DFT results

Task: estimate the MACE-MPA-0 (machine-learned potential) result for TiNbRu2 [P4/mmm].
Answer: B0 221 GPa

Q: What does PET-MAD-S 1.6 (machine-learned potential) give for Nb3Mo3PtAl [Pmm2] (-2.25% biaxial strain in the (100) plane, other dimensions held)?
A: The E_strain is 24.03 meV/atom and the direction-averaged in-plane stress σip (positive for tension) is -11.01 GPa.

Task: estimate the GLLB-SC result for GaAs (-2.4% biaxial strain in the (001) plane).
Answer: calculated smallest direct gap 0.707 eV
Experiment gives unstrained GaAs (sphalerite, F-43m) a band gap of 1.42 eV (298 K).

Q: What does DFT-PBE give for Pd3Ni3GeSi2 [P-6] (+1.5% biaxial strain in the (0001) plane, other dimensions held)?
A: The calculated bandgap is 0.00 eV.

Q: What does PBE+D3(BJ) give for CdSnPBi [R3m] (on the lattice of CdSnPSb) (remark: doubtful)?
A: The electronic DOS in a window of about ±0.2 eV centered on the Fermi energy is 0.045 states/eV per atom.

Task: estimate the DFT-PBE result for Ru5Pt [P-6m2] (+1.5% biaxial strain in the (0001) plane, other dimensions held).
Answer: electronic DOS in a window of about ±0.2 eV centered on the Fermi energy 1.004 states/eV per atom, E_strain 13.26 meV/atom and direction-averaged in-plane stress σip (positive for tension) 9.709 GPa

Task: estimate the DFT-PBEsol result for rhombohedral BaTiO3 [R3m].
Answer: energy relative to the Amm2 phase -0.33 meV/atom

Q: What does DFT-r2SCAN give for Ta6NbC7 [Immm] (+1% biaxial strain in the (001) plane)?
A: The calculated bandgap is 0.00 eV.